Q: What does PBEsol on HSE06 geometries give for a pair made of a N atom occupying an O lattice site and a Mo atom occupying an In lattice site (NO–MoIn) in c-diindium trioxide (charge +1, spin 1/2, on the In site with 6 O at a mean 2.19 Å, about C1 symmetry, nucleus: In with 6 O at 2.12 to 2.27 Å, 3.4 Å from the atom with the most spin) (remark: not a gapped ground state in this method; the isotropic part lacks core polarization)?
A: The ¹¹⁵In isotropic hyperfine constant is 281 MHz and the axial hyperfine parameter b for indium-115 (with A∥ = a + 2b) is 4.14 MHz.